Calculated properties

Calculations on a Zn atom (bonded to 4 O; 2.92 Å from the defect) at an O vacancy (charge +2; the missing O was bonded to 1 Ga and 3 Zn; nearest metals Zn at 2.2 Å, Zn at 2.4 Å, Ga at 2.7 Å, Zn at 2.9 Å and In at 3.5 Å) in non-crystalline In–Ga–Zn oxide with [In]:[Ga]:[Zn] = 1:2:1 with r²SCAN (remark: such values missed their lab check; a learned potential made the glass; the sign means little, as η is near 1) yield an electric quadrupole interaction constant C_Q(⁶⁷Zn) of 32.4 MHz and a η (EFG) of 0.92.
With LAK on r2SCAN geometries, we obtain for a Zn atom (bonded to 5 O; 3.96 Å from the defect) at an O vacancy (charge +2; the missing O was bonded to 1 In, 2 Ga and 1 Zn; nearest metals Ga at 2.1 Å, Ga at 2.2 Å, In at 2.5 Å, Zn at 2.8 Å and Ga at 3.7 Å) in amorphous InGaZnO4 of low density (5.53 g/cm³) (remark: such values missed their lab check; a learned potential made the glass) an electric quadrupole interaction constant C_Q(⁶⁷Zn) of 35.1 MHz.
With HSE06 on r2SCAN geometries, we obtain for a Zn atom (bonded to 4 O; 2.25 Å from the defect) at an O vacancy (charge +2; the missing O was bonded to 1 In and 3 Zn; nearest metals In at 2.1 Å, Zn at 2.3 Å, Zn at 2.7 Å, Zn at 3.1 Å and Zn at 3.2 Å) in amorphous In-Zn mixed oxide with a molar In-to-Zn ratio of 1:3 (remark: such values missed their lab check; a learned potential made the glass) an electric quadrupole interaction constant C_Q(⁶⁷Zn) of 42.1 MHz.
Calculations on a Zn atom (bonded to 4 O; 3.68 Å from the defect) at an O vacancy holding one H (charge +1; as H on metal; the missing O was bonded to 1 In, 1 Ga and 1 Zn; nearest metals Ga at 1.9 Å, Zn at 2.3 Å, In at 2.6 Å, Zn at 3.0 Å and In at 3.5 Å) in amorphous In-Ga-Zn oxide (In:Ga:Zn = 4:2:3) with LAK on r2SCAN geometries (remark: such values missed their lab check; a learned potential made the glass) yield an electric quadrupole interaction constant C_Q(⁶⁷Zn) of 28.7 MHz.
Calculations on a Zn atom (bonded to 4 O; 3.17 Å from the defect) at an O vacancy holding one H (charge -1; as H on metal; the missing O was bonded to 2 In, 1 Ga and 1 Zn; nearest metals In at 2.0 Å, In at 2.2 Å, Ga at 2.2 Å, Zn at 2.3 Å and Ga at 3.5 Å) in non-crystalline In–Ga–Zn oxide with [In]:[Ga]:[Zn] = 1:3:2 with HSE06 on r2SCAN geometries (remark: such values missed their lab check; a learned potential made the glass; metals trap two of the electrons, and in HSE06 such forms are almost never as stable as charge +1) yield an electric quadrupole interaction constant C_Q(⁶⁷Zn) of 24.1 MHz.
Calculations on a Zn atom (bonded to 4 O; 3.08 Å from the defect) at an O vacancy (charge +2; the missing O was bonded to 2 Ga and 1 Zn; nearest metals Ga at 1.9 Å, Ga at 2.0 Å, Zn at 2.2 Å, Zn at 3.1 Å and Ga at 3.2 Å) in amorphous Ga-Zn oxide (Ga:Zn = 1:1) with r²SCAN (remark: such values missed their lab check; a learned potential made the glass; the sign means little, as η is near 1) yield an electric quadrupole interaction constant C_Q(⁶⁷Zn) of -24.2 MHz and a η (EFG) of 0.90.
With LAK on r2SCAN geometries, we obtain for a Zn atom (bonded to 4 O; 3.69 Å from the defect) at an O vacancy holding one H (charge +1; as H on metal; the missing O was bonded to 2 In and 2 Zn; nearest metals Zn at 1.7 Å, In at 2.5 Å, In at 2.7 Å, Zn at 2.8 Å and Ga at 3.1 Å) in amorphous In-Ga-Zn oxide (In:Ga:Zn = 5:1:3) (remark: such values missed their lab check; a learned potential made the glass; includes a lasting rearrangement of the glass) an electric quadrupole interaction constant C_Q(⁶⁷Zn) of -26.8 MHz.
Calculations on a Zn atom (bonded to 4 O; 3.27 Å from the defect) at an O vacancy holding two H (charge +2; as one H on metal and a hydroxyl; the missing O was bonded to 1 Ga and 2 Zn; nearest metals Ga at 1.8 Å, Zn at 1.9 Å, Zn at 2.9 Å, Ga at 3.3 Å and Zn at 3.4 Å) in non-crystalline In–Ga–Zn oxide with [In]:[Ga]:[Zn] = 1:1:4 with HSE06 on r2SCAN geometries (remark: such values missed their lab check; a learned potential made the glass) yield an electric quadrupole interaction constant C_Q(⁶⁷Zn) of 26.7 MHz.